DFT results

A (11-20)-oriented surface of lithium barium indium chloride (LiBaInCl$_{6}$) [P312, #149] (9.9 Å thick) was studied in HISS (remark: doubtful: it includes the strain energy of another functional's geometry), where its surface energy equals 0.25 J/m2.